Calculated properties

Formula & System & Functional & Remark & net Co deposition per ALD cycle at 200 °C [atoms/nm²] & net Si deposition per ALD cycle at 200 °C [atoms/nm²] & net Co deposition per ALD cycle at 300 °C [atoms/nm²] & net Si deposition per ALD cycle at 300 °C [atoms/nm²] \\
\hline
thermal ALD of CoSi2 on Co/Si-terminated CoSi2(110) from Co(CH2CHCH2)(CO)3, then SiH4, then H2 & doses: 10 Pa for 2 s then 100 Pa for 10 s then 100 Pa for 10 s, with 5 s purges & a mean-field microkinetic model on rev-vdW-DF2 (worse than guessing on published processes) & this model missed its lab check; the model has no sink for the precursor's carbon, so any that stays limits growth; no growth of CoSi2, with solid SiC favoured; that may be false, as this functional puts deposition too far uphill & 0.00 & 0.00 & 0.011 & 0.022 \\